trigonal AlMoN₂ (P-3m1) / DFT (r2SCAN) / DOS near EF (about ±0.2 eV) 0.278 states/eV per atom / average vF 6.390 10⁵ m/s
tetragonal InOSe₂Y (P4/nmm) / DFT (r2SCAN) (remark: doubtful) / electron effective mass m* 0.23 mₑ
hexagonal Co₁₂Mo₂TaW (P-6m2) / DFT-PBEsol / average volume per atom 11.2 Å³ per atom
tetragonal Ag₄Ga (I-42m) / PET-OMat-S (machine-learned potential) / formation energy 0.07 eV atom⁻¹
Ti6C3N (C2) / DFT-PBEsol / average volume per atom 11.7 Å³ per atom
tetragonal GeMgNa₂S₄ (I-42m) / PET-MAD-S 1.6+D3(BJ) (machine-learned potential) / K0 37 GPa
B19 PtV (Pmma) / PBEsol+DMFT / largest lasting magnetic moment of any d shell in the paramagnetic regime 0.498 μB / maximum instantaneous local moment of a d shell 1.976 μB / mass enhancement factor 1.497
alpha-manganese sulfate / PET-OMat-S (machine-learned potential) (remark: without LO-TO splitting) / maximum zone-center phonon frequency (no LO-TO splitting) 1163 cm-1